Simulation summary

OH-terminated amorphous SiO$_2$ (4.1 OH nm⁻²), reaction O-H* + AlCl3 → O-AlCl2* + HCl at a full inhibitor layer of (dimethylamino)trimethylsilane (bound by SiMe3(NMe2) + H* → SiC3H9* + C2H7N; 2.8 per nm²), less one molecule per cell,, in-plane cell area 1.45 nm², pressure of the gas 10 Pa; transition-state theory on ωB97M-V//r2SCAN+rVV10 (remark: not checked against measurements; one patch of a glass that a learned potential made; the slab has a lower form; with estimated vibrations); k$_B$ T² d ln k/dT for the reaction from the adsorbed state at 250 °C 0.69 eV; log10(k/s⁻¹) from the adsorbed state at 250 °C 6.4; base-10 logarithm of the reverse rate coefficient in s⁻¹ at 250 °C 7.3; Arrhenius desorption energy E$_{des}$ of the gaseous product, T = 250 °C 0.28 eV; log10 of the desorption rate constant of the gaseous product in s⁻¹ at 250 °C 13.0; log10 of the fraction of impinging molecules that react at 250 °C 0.0
bare ruthenium(0001), reaction RuCp2 → C10H9Ru* + H* (by C-H scission; RuCp2 = bis(cyclopentadienyl)ruthenium) at a full inhibitor layer of acetylacetone (enol) (bound by Hacac → C5H7O2* + ½ H2; 2.5 per nm²), in-plane cell area 1.57 nm², pressure of the gas 10 Pa; transition-state theory on optB88-vdW//r2SCAN+rVV10 (remark: not checked against measurements; the inhibitors move aside, over an unknown barrier; with estimated vibrations); k$_B$ T² d ln k/dT for the reaction from the adsorbed state at 250 °C 1.27 eV; log10(k/s⁻¹) from the adsorbed state at 250 °C -0.1; base-10 logarithm of the reverse rate coefficient in s⁻¹ at 250 °C 10.2; log10 of the fraction of impinging molecules that react at 250 °C -8.4